- solid Al2Br6, molecular crystal, space group P21/c, 2 formula units per primitive cell: rev-vdW-DF2 average aluminum–bromine bond length 2.352 Å, shortest Br···Br contact between neighboring molecules 3.89 Å, nearest Br–Al distance between neighboring molecules 3.84 Å